Calculated properties

1. F on O's site in a stack of amorphous Ta2O5 between TiN(001) electrodes with 5.2 more O per nm², 2.0 Å from the electrode's outer plane at interface 1, at a site bonded to 1 Ta + 1 Ti, 8.6×10¹³ per cm²: r2SCAN (remark: one site in one model; not checked against measurements) formation energy with EF at the electrode Fermi level, relative to F2 and O2 molecules -0.53 eV
2. V_O defect in a stack of a-ZrO2 sandwiched between TiN(001) electrodes, with added O at an areal density of 5.2 nm⁻², distance to the outermost electrode plane 3.9 Å, interface 2, in am-ZrO2, coordination 3 Zr, sheet density 8.6×10¹³ cm⁻²: LAK (remark: one site in one model; the defect moves or rebonds away from this site; includes another atom's leaving its site; includes a wider rearrangement of the stack; not checked against measurements) ΔEf at the gate-electrode Fermi level, O2 molecules as reference 3.45 eV, ΔE_scav for this O taking an inner N site of the electrode, with the N displaced towards or into the interface, negative if favorable 3.49 eV, O scavenging energy with this site's O substituting at an already empty N site in the electrode (negative = energy gain) -1.17 eV, interface segregation energy of O from this site, nearer interface (negative if favourable) 1.70 eV
3. interstitial O in a heterostructure of amorphous Al2O3 between TaN(001) electrodes, 1.9 angstrom from the electrode's outer atomic plane at interface no. 1, 8.0×10¹³ per square centimetre: LAK (remark: one site in one model; not checked against measurements) ΔEf at the gate-electrode Fermi level, O2 molecules as reference -5.40 eV
4. O on N's site in a stack of amorphous HfO2 and amorphous SiO2 between TiN(001) electrodes with 1.7 more O per nm², in the electrode's outer plane at interface 1 (with the amorphous HfO2), at a site bonded to 5 Ti, 8.6×10¹³ per cm²: PBEsol (remark: one site in one model; not checked against measurements) formation energy with EF at the electrode Fermi level, relative to O2 and N2 molecules -2.28 eV